DFT results

LaPdSi2 (space group Cmcm) by DFT-r2SCAN -> interband ε2 (0.5 eV) 46, interband ε2 (0.75 eV) 29, interband ε2 (1 eV) 24, interband ε2 (1.25 eV) 21, interband ε2 (1.5 eV) 19, interband ε2 (2 eV) 15
Pd$_4$AgBi (space group C2/m) by DFT-r2SCAN -> interband ε2 (0.5 eV) 75, interband ε2 (0.75 eV) 55, interband ε2 (1 eV) 40, interband ε2 (1.25 eV) 35, interband ε2 (1.5 eV) 26, interband ε2 (2 eV) 17
La6Si2PBr3 (space group C2/m) by r2SCAN+rVV10 -> interband ε2 (0.5 eV) 8.6, interband ε2 (0.75 eV) 6.1, interband ε2 (1 eV) 12, interband ε2 (1.25 eV) 5.8, interband ε2 (1.5 eV) 4.8, interband ε2 (2 eV) 4.8
EuCuO2 (space group R-3m) by r2SCAN+U -> interband ε2 (0.5 eV) 0.19, interband ε2 (0.75 eV) 4.4, interband ε2 (1 eV) 2.6, interband ε2 (1.25 eV) 1.3, interband ε2 (1.5 eV) 5.1, interband ε2 (2 eV) 0.88
Ag$_3$Zn$_2$Al (space group P4/mmm) by DFT-r2SCAN -> interband ε2 (0.5 eV) 39, interband ε2 (0.75 eV) 15, interband ε2 (1 eV) 9.0, interband ε2 (1.25 eV) 5.2, interband ε2 (1.5 eV) 8.9, interband ε2 (2 eV) 20
SrCuAuSn2 (space group I-4m2) by DFT-r2SCAN -> interband ε2 (3 eV) 15, interband ε2 (5 eV) 5.9
Pd$_5$Al$_6$ (space group Immm) by DFT-r2SCAN -> interband ε2 (0.5 eV) 79, interband ε2 (0.75 eV) 67, interband ε2 (1 eV) 32, interband ε2 (1.25 eV) 18, interband ε2 (1.5 eV) 11, interband ε2 (2 eV) 5.6
CaMgAu (space group I4/mmm) by DFT-r2SCAN -> interband ε2 (0.5 eV) 51, interband ε2 (0.75 eV) 64, interband ε2 (1 eV) 44, interband ε2 (1.25 eV) 29, interband ε2 (1.5 eV) 18, interband ε2 (2 eV) 12
NbCrB$_4$ (space group P6/mmm) by DFT-r2SCAN -> interband ε2 (3 eV) 14, interband ε2 (5 eV) 9.1
Pd$_5$SnBi (space group P4/mmm) by DFT-r2SCAN -> interband ε2 (3 eV) 9.7, interband ε2 (5 eV) 6.1
Fe4RhPd4 (space group I4/mmm) by DFT-r2SCAN -> interband ε2 (0.5 eV) 53, interband ε2 (0.75 eV) 36, interband ε2 (1 eV) 29, interband ε2 (1.25 eV) 34, interband ε2 (1.5 eV) 31, interband ε2 (2 eV) 32
Ag$_3$Au$_5$ (space group Cmmm) by DFT-r2SCAN -> interband ε2 (3 eV) 7.8, interband ε2 (5 eV) 4.3
VPdPt$_2$ (space group I4/mmm) by DFT-r2SCAN -> interband ε2 (3 eV) 21, interband ε2 (5 eV) 5.6
Sr$_4$GaAl (space group P4/mmm) by DFT-r2SCAN -> interband ε2 (3 eV) 4.5, interband ε2 (5 eV) 3.1
Ir$_2$NbGa (space group P4/mmm) by DFT-r2SCAN -> interband ε2 (0.5 eV) 16, interband ε2 (0.75 eV) 13, interband ε2 (1 eV) 7.9, interband ε2 (1.25 eV) 6.8, interband ε2 (1.5 eV) 9.7, interband ε2 (2 eV) 19
Cu6Au2Zn (space group C2/m) by DFT-r2SCAN -> interband ε2 (3 eV) 7.8, interband ε2 (5 eV) 5.1
NbRh$_6$Pt$_2$ (space group C2/m) by DFT-r2SCAN -> interband ε2 (3 eV) 22, interband ε2 (5 eV) 5.7
La$_3$SbS$_2$ (space group Immm) by r2SCAN+rVV10 -> interband ε2 (3 eV) 5.9, interband ε2 (5 eV) 5.6
PdSn$_4$ (space group P4/nbm) by DFT-r2SCAN -> interband ε2 (0.5 eV) 88, interband ε2 (0.75 eV) 74, interband ε2 (1 eV) 77, interband ε2 (1.25 eV) 64, interband ε2 (1.5 eV) 47, interband ε2 (2 eV) 24
Sc$_5$TeSe$_4$ (space group Immm) by DFT-r2SCAN -> interband ε2 (3 eV) 2.2, interband ε2 (5 eV) 8.7
Nd3Ni6Si2 (space group Im-3m) by DFT-r2SCAN -> interband ε2 (3 eV) 13, interband ε2 (5 eV) 6.6
RuIrGa$_2$ (space group P4/mmm) by DFT-r2SCAN -> interband ε2 (0.5 eV) 26, interband ε2 (0.75 eV) 11, interband ε2 (1 eV) 7.6, interband ε2 (1.25 eV) 6.6, interband ε2 (1.5 eV) 6.5, interband ε2 (2 eV) 9.5
zeta-V$_4$C$_3$ by DFT-r2SCAN -> interband ε2 (3 eV) 18, interband ε2 (5 eV) 9.6
shandite-type Co$_3$InSnS$_2$ by DFT-r2SCAN -> interband ε2 (3 eV) 13, interband ε2 (5 eV) 8.2